First-principles data

compound  space group  case  functional  remark  ionization potential [eV]  experiment
SnS  P212121, No. 19  (001)-oriented surface, 19.4 Å thick layer  HSE  doubtful: the cells may differ in a second way, such as a distortion that only some of them made, so their differences needn't come from the stated change  4.55  SnS (Pnma): ionisation energy 4.71 eV (single crystal, 300 K, XPS)
SrSbS2I  P21/m, No. 11  (110)-oriented surface, 4.2 Å thick layer  HISS  -  6.75  -
InAlTe3  P21/c, No. 14  (010)-oriented surface, 8.1 Å thick layer  GGA-PBEsol  -  5.37  -
Lu2TiO5  Cmcm, No. 63  (001)-oriented surface, 5.1 Å thick layer  GGA-PBEsol  -  4.28  -
Ba2Zn2SiSn  P-6m2  (11-20) surface, 9.0 Å film  HISS  -  3.41  -
KNa2Sb  -  (110) slab, ~8 Å thick, outermost Na replaced by Li  N12  -  3.12  -
Ga2SeS  -  sheet  GGA-PBEsol  -  6.06  -
AuAlS2  R-3m, No. 166  (11-20)-oriented surface, 12.3 Å thick layer  HSE  -  6.53  -
BaLaNO  R3m  (11-20) surface, 9.4 Å film  r²SCAN  -  2.18  -
CaZnO2  P3121  (10-10) surface, 15.7 Å film  r²SCAN+D3(BJ)  -  4.74  -
cotunnite HfO2  Pnma, No. 62  (010)-oriented surface, 6.6 Å thick layer  GGA-PBEsol  -  7.91  -
BaS3  Aea2  (010) surface, 8.6 Å film  HISS+SOC  -  5.79  -
InAlSe2  P-1, No. 2  (100)-oriented surface, 14.8 Å thick layer  HSE  -  5.12  -
orthorhombic CaPbO3  -  (100)-oriented surface, 5.9 Å thick layer  r²SCAN  -  6.01  -
Mg2Cd3S3Se2  Imm2  (100) surface, 6.2 Å film  AM05  -  5.41  -
MgZnO2  Pna21, No. 33  (100)-oriented surface, 8.5 Å thick layer  r²SCAN  -  5.74  -
Cd5SeTe4  I-4m2, No. 119  (100)-oriented surface, 9.1 Å thick layer  PBEsol+D3  -  5.38  -
Cs4ZnAs2  R-3m, No. 166  (11-20)-oriented surface, 9.2 Å thick layer  r²SCAN  -  2.45  -
Y4N2STe2  C2/m  (110) surface, 11.1 Å film  HSEsol+SOC  -  5.22  -
YCuSe2  P3m1, No. 156  (11-20)-oriented surface, 6.1 Å thick layer  r²SCAN  -  4.69  -
Ga2Al2P3As  P3m1, No. 156  (11-20)-oriented surface, 9.7 Å thick layer  r²SCAN  -  5.76  -
GeS2  Fdd2, No. 43  (100)-oriented surface, 11.9 Å thick layer  HSE  doubtful: the cells may differ in a second way, such as a distortion that only some of them made, so their differences needn't come from the stated change  6.88  -
K4OBr2  I4/mmm, No. 139  (100)-oriented surface, 7.7 Å thick layer  GGA-PBEsol  -  2.60  -
InHBr  C2/m, No. 12  (110)-oriented surface, 12.7 Å thick layer  optB88-vdW  doubtful: the cells may differ in a second way, such as a distortion that only some of them made, so their differences needn't come from the stated change  5.68  -